Calculated properties

- GaAs (gallium arsenide), Si substitutional on As adjacent to a Si substitutional on As, charge -1, spin 1/2, about C2v symmetry, nucleus: As with 4 Ga at 2.45 to 2.46 Å, 8.05 Å from the atom with the most spin, mean of 2 alike: r2SCAN on HSE06 geometries (remark: probably depends on the cell's size) ⁷⁵As nuclear quadrupole coupling constant 7.92 MHz, spin density integrated over the atom's Voronoi cell 0.020 electrons
- C (carbon) in #227, substitutional As atom adjacent to a native C interstitial, charge 0, spin 1/2, about Cs symmetry, nucleus: As with 5 C at 1.79 to 2.01 Å, part of the defect, 2.41 Å from the atom with the most spin: DFT-HSE06 (remark: its atoms moved far from the named sites) ⁷⁵As nuclear quadrupole coupling constant -38.5 MHz, EFG asymmetry parameter η 0.37, spin density integrated over the atom's Voronoi cell 0.004 electrons, Np↑ − Np↓ in the atom's PAW sphere 0.002 electrons
- GaN (gallium nitride), As substitutional on N adjacent to a Li substitutional on Ga, charge -1, spin 1/2, about C3v symmetry, nucleus: As with 3 Ga at 2.30 Å and 1 Li at 2.39 Å, part of the defect and with the most spin: r2SCAN on HSE06 geometries ⁷⁵As nuclear quadrupole coupling constant 166 MHz, spin density integrated over the atom's Voronoi cell 0.432 electrons